First-principles data

- Ia-3 phase of In2O3 with germanium incorporated at 1.56% of its indium sites (4.8×10²⁰ dopants per cm³), neutral dopant in a periodic supercell, site coordinated by 6 O, undoped r2SCAN lattice parameters, site symmetry -3, without SOC: DFT (r2SCAN) (remark: the same calculation in HSE06 missed its lab check; another form is close in energy, and other methods may prefer it) increase in the optical gap ΔEg,opt (undoped host, rigid bands, equal electron density) 0.854 eV, m*e,opt of the undoped host in the RBA at matched carrier density 0.329 m_e, bare plasma energy for the same number of electrons in the rigid bands of the undoped host 1.41 eV
- hydroxylated h-La2O3(0001) with 10.0 OH nm⁻², surface O atom (bonded to H and 2 La; accepting an H bond from O; 0.2 Å above the adsorbate-free surface's top heavy atom) beside the adsorbed product of the step O-Ta(NMe2)4* + H2O → O-Ta(NMe2)3(OH)* + HNMe2 (earlier: Ta(NMe2)5 binds at O-H and loses NMe2 as HNMe2), areal coverage of 0.83 per square nanometer: r²SCAN ΔSCF on r²SCAN+rVV10 geometries (remark: its lab check passed, but had no case like this; one of several forms of this termination; the surface is metastable, as it has a lower form; the product may have lower forms; a little less sure, as it converged slowly) O 1s core-level binding energy (CLBE, from the surface's pre-adsorption vacuum level, aligned to one measured peak) 534.44 eV